Crystal  Space group  Functional  Result
CoPt2Pd  P4/mmm  PET-OMat-S (machine-learned potential)  lowest zone-center optical phonon frequency (negative if imaginary) 79.74 cm^-1
KNa2MgH5  Immm  r2SCAN  static dielectric constant κ 8.8
ordered Cs$_{0.5}$Rb$_{0.5}$LiTe  #99  evGW0@PBEsol  calculated energy band gap 3.62 eV
Ca$_{2}$In$_{4}$SO$_{7}$  #160  PBEsol  effective mass of electrons 0.27 m_0
Lu$_{2}$NbBiO$_{8}$  #5  r²SCAN+rVV10  ΔE$_{f}$ -2.87 eV atom⁻¹
ScBiSe  #129  HSE06  electronic density of states near the Fermi level (within about 0.4 eV) 0.389 states/eV per atom
WCrSi$_{2}$C$_{4}$  #156  vdW-DF-cx  magnetization M 0.22 Bohr magnetons per atom
YScAg$_{4}$  #65  SCAN  electronic density of states near the Fermi level (within about 0.2 eV) 0.362 states/eV per atom